DFT results

According to r2SCAN-D4//PBE0-D3(BJ), the gas-phase reaction AlH2(tBu) → AlH2 + tBu (remark: not checked against measurements) has a BDE_298 of 251.2 kJ mol⁻¹. According to PBE0-D3(BJ), the gas-phase reaction IrCp(CO)(py) → IrCp(py) + CO (py: pyridine) (remark: not checked against measurements) has a BDE_298 of 137.8 kJ mol⁻¹ and a reaction entropy change at 298 K, 1 bar of 132 J/(mol K).